{"formula": "HfO2", "sg": "Pca21", "case": "Mo on Hf's site", "xc": "DD-RSH-CAM", "remark": "further charges may be stable", "ZPL energy for hole capture by the -1 charge state [eV]": 4.21, "lattice reorganization energy λ (h⁺ capture, initial q = -1) [eV]": 1.32, "average vibrational quantum for hole capture by a center of charge -1 [meV]": 64, "lower bound on the HR factor for hole capture at charge -1": 20.7, "classical energy barrier for hole capture by multiphonon emission at charge -1 [eV]": 1.58, "emission peak energy for radiative hole capture in charge state -1 [eV]": 2.89}
{"formula": "orthorhombic Pr3Ag4Sn4(001) slab", "sg": "Immm", "case": "outermost layer half a layer of Pr, subsurface 2 Ag", "xc": "r2SCAN", "WF [eV]": 3.3}